Task: estimate the rev-vdW-DF2 result for the band of the skeletal bend at CH bonded to two C and Ru (mixed with the antisymmetric Ru-C stretch of CH bonded to two C and Ru; one mode per cell) at the reacting site after the step O-H* + Ru(EtCp)(dmpd) → O-Ru(EtCp)* + Hdmpd (dmpd = 2,4-dimethylpentadienyl) on hydroxylated monoclinic HfO2(-111), with 2.3 terminal OH and 2.3 bridging OH per nm² (1.3 nm² cell) (remark: not checked against measurements; the product may have lower forms).
Answer: infrared intensity (per cell, field normal to the surface) 6.1 km/mol

Task: estimate the PBEsol ΔSCF on r2SCAN+rVV10 geometries result for a C atom (in C7H5CoO2; bonded to H, 2 C and Co; one of 5 alike) of reacted CoCp(CO)2 (inserted into a surface Si-Si bond) on Si(100)-(2×1) with two F atoms per dimer, one at each end (at a coverage of 0.85/nm²) (remark: not checked against measurements; other products may be lower).
Answer: core-level C 1s binding-energy shift (relative to C bonded to H, 2 C and Co in gaseous CoCp(CO)2) -0.48 eV